| compound | case | theory | remark | ionisation energy [eV] |
|---|---|---|---|---|
| Ge2NCl | 2D form, +1% biaxial strain in its plane | DFT (LDA) | - | 4.97 |
| ordered In0.5Ga0.5S | 2D form | RPBE | doubtful | 6.29 |
| Ga3TeS2 | 2D form | HSE06@PBE | - | 6.08 |
| CdS (cadmium monosulfide) | 2D form | HSE06@PBE | - | 5.77 |
| Sb2S3 (diantimony trisulfide) | 2D form, +1.6% uniaxial strain along a shortest lattice vector, other dimensions held | PBE+D4 | - | 5.78 |
| HfSe2 | sheet | DFT (PBEsol) | - | 5.47 |
| Sb6STe8 | 2D form | DFT (PBE) | - | 4.86 |
| GeS | sheet, on the lattice of SnS | revPBE | - | 5.13 |